Calculated properties

| compound | system | theory | remark | result |
|---|---|---|---|---|
| clean Si(001)-(2×1) surface | band of the Si-H stretch of SiH bonded to three Si (one mode per cell) at the reacting site after the step SiH4(g) → SiH3* + H* (at neighbouring atoms of two dimers in one row (bare Si and bare Ge)), cell area 2.4 nm² | rev-vdW-DF2 | not checked against measurements; the product may have lower forms | absolute IR intensity A per cell (E-field perpendicular to the surface) 12 km/mol |
| a-SiO₂ (4.1 OH/nm²) | band of the antisymmetric C-H stretch of CH2 bonded to C and Si (mixed with the antisymmetric C-H stretch of CH2 bonded to two C; one mode per cell) at the reacting site after the step O-H* + Si(nPr)Cl3 → O-Si(nPr)Cl2* + HCl, cell area 1.5 nm² | GGA-PBEsol | not checked against measurements; one small patch, and a learned potential made the glass; the product may have lower forms; rough, from few k-points | in-plane infrared intensity I_x + I_y per cell 1.6 km/mol |